First-principles data

1. BaZn(CO₃)F₂ in #176, missing barium atom: r2SCAN with HSE06 band edges emission bandwidth at 300 K for electron capture by a center of charge -1 0.75 eV